germanium-phosphorus-tellurium-selenium glass (10 at.% Ge, 5 at.% P, 7 at.% Te and 78 at.% Se) was studied in r2SCAN+rVV10 (remark: a learned potential made the glass), where its harmonic heat capacity (100 K) equals 0.220 J/(g K), its harmonic heat capacity (150 K) equals 0.259 J/(g K), its harmonic heat capacity (200 K) equals 0.279 J/(g K), its harmonic heat capacity (250 K) equals 0.291 J/(g K), its harmonic heat capacity (300 K) equals 0.297 J/(g K) and its harmonic heat capacity (400 K) equals 0.304 J/(g K).